We ran r²SCAN on Gd5In3 in I4/mcm and found that its average QTAIM atomic volume of Gd is 23.3 Å^3 and its average QTAIM atomic volume of In is 39.0 Å^3.
When CsKZnH4 in Cmcm is calculated with r²SCAN, the hole effective mass along a is 0.73 m_e, the effective hole mass along the crystallographic c axis is 1.7 m_e and the hole mass along the b-axis is 7.2 m_e.
When pyrargyrite (silver orthothioantimonite) is calculated with r²SCAN, the B/G ratio is 4.36, the compressional wave velocity is 2.65 km/s, the sound velocity vT (shear mode) is 1.11 km/s, the average sound velocity is 1.25 km/s, the Debye temperature is 132 K and the glass limit of κ_lat is 0.34 W/mK.
When Tl2SbCl6 in Fm-3m is calculated with r2SCAN+rVV10, the nearest-neighbour bond length d(Sb–Cl) is 2.51 angstrom and the nearest-neighbour bond length d(Tl–Cl) is 3.51 angstrom.